{"formula": "NiSi(212) film on Si(001) substrate, Pt on the Ni site at the interface", "case": "1.69×10¹⁴ cm⁻²", "xc": "DFT-HSE06", "remark": "an idealized interface; the same calculation in r2SCAN failed its lab check", "barrier height for electrons (Φ_B,n) [eV]": 0.76, "valence-band Schottky barrier [eV]": 0.39}
{"formula": "TaPt3/gallium nitride (10-10)", "xc": "r2SCAN with HSE06 band edges", "remark": "this method failed its lab check", "electron barrier height [eV]": 0.95, "hole barrier height [eV]": 2.20}